DFT results

Compound	Space group	Theory	Result
monoclinic SnTiS$_{3}$	P2$_{1}$/m, #11	r2SCAN+rVV10	interband ε2 (3 eV) 9.3; interband ε2 (5 eV) 11
triclinic C$_{5}$H$_{9}$N$_{2}$NaO$_{6}$	P$\bar{1}$, #2	r2SCAN+rVV10	elastic constant (C24) -0.9 GPa; elastic constant (C25) -0.3 GPa; elastic constant (C26) -1.0 GPa; elastic constant (C34) 0.4 GPa; elastic constant (C35) 0.5 GPa; elastic constant (C36) -4.5 GPa